Crystal; Space group; Theory; Result
CuZrS3; P21/m; r2SCAN meta-GGA; "energy above hull 83 meV/atom; cohesive energy 4.80 eV/atom; density 4.73 g/cm³"
CsNb(PO₄)₂; C2/m, monoclinic; r2SCAN shifted to the HSE06 gap; "onset of direct absorption at 1 per μm 4.43 eV; theoretical onset above band gap 0.17 eV; onset of direct absorption at 10 per μm 4.59 eV; direct absorption at 589 nm 0.00 per μm; efficiency of an ideal solar cell 0.5 μm thick by direct absorption 0.0 %"
CeMo₂Si₂C; P4/mmm, tetragonal; r2SCAN meta-GGA; energy of formation -0.5 eV per atom
TaTeSe; P2₁/m, monoclinic; r2SCAN+rVV10; "elastic constant (C11) 107 GPa; elastic constant (C12) 20.7 GPa; elastic constant (C13) 19.4 GPa; elastic constant (C22) 112 GPa; elastic constant (C23) 13.2 GPa; elastic constant (C33) 34.3 GPa"
Y₄Sn₂Ge; C2/m, monoclinic; r2SCAN meta-GGA; "nearest neighbours (Y–Ge) 2.83 Å; nearest neighbours (Sn–Sn) 3.01 Å"
K₂CdBr₃Cl; Immm, orthorhombic; r2SCAN+rVV10; distance to the next valence band 0.00 eV
Mg₃RhPd₂; P4/mmm, tetragonal; r2SCAN meta-GGA; "states at the Fermi level per eV per atom of its element (Rh 4d) 0.28; states at the Fermi level per eV per atom of its element (Pd 4d) 0.13"
YCu7O12; Im-3; r2SCAN meta-GGA; "bulk over shear modulus 2.13; longitudinal sound speed 7.31 km/s; transverse sound speed 3.93 km/s; mean sound speed 4.38 km/s; Debye temperature 618 K; minimum lattice thermal conductivity 1.9 W/(m K)"
La5Pd; Cmmm; r2SCAN meta-GGA; "unscreened plasma energy of free electrons 3.28 eV; least unscreened plasma energy over polarisations 3.05 eV; lowest plasmon 9.28 eV; plasmonic quality −ε1/ε2 at 633 nm 0.60; sunlight absorbed by an opaque piece 30 %; daylight through a 10 nm film 24 %"
Sb5O7I; P-62c; r2SCAN+rVV10; "mean Bader basin volume (Sb) 20.8 Å³; mean Bader basin volume (O) 14.5 Å³; mean Bader basin volume (I) 45.5 Å³"
BaAg₂SnS₄; I222, orthorhombic; r2SCAN meta-GGA; "electron density of states mass 0.33 m_e; effective density of conduction states at 300 K 4.9e+18 per cm³; distance to the next conduction band 1.55 eV; hole mass 0.49 m_e; hole density of states mass 0.50 m_e; effective density of valence states at 300 K 9e+18 per cm³"
Ni₃InAs; Pmmn, orthorhombic; r2SCAN meta-GGA; energy of formation -0.2 eV per atom
CsAg2AuS2; C2/m; r2SCAN+rVV10; "electron density of states mass 1.0 m_e; effective density of conduction states at 300 K 2.5e+19 per cm³; distance to the next conduction band 0.51 eV; hole mass 0.57 m_e; hole density of states mass 0.61 m_e; effective density of valence states at 300 K 1.2e+19 per cm³"
C14H13AgClN5O4; P21/m; r2SCAN+rVV10; "electrons per atom (filled shells, N 2p) 3.5; band centre from the valence band top (filled shells, N 2p) -4.26 eV; electrons per atom (filled shells, H 1s) 0.7; band centre from the valence band top (filled shells, H 1s) -6.13 eV; electrons per atom (filled shells, Cl 3p) 1.4; band centre from the valence band top (filled shells, Cl 3p) -8.37 eV"
Bi7Sb5; Cm; r2SCAN+rVV10; "electrons per atom (filled shells, Bi 6s) 1.9; band centre from the Fermi level (filled shells, Bi 6s) -11.04 eV; electrons per atom (filled shells, Bi 6p) 3.0; band centre from the Fermi level (filled shells, Bi 6p) -3.03 eV; electrons per atom (filled shells, Sb 5s) 1.8; band centre from the Fermi level (filled shells, Sb 5s) -9.14 eV"
Ca3Ir; Pnma; r2SCAN meta-GGA; volume 29 Å³ per atom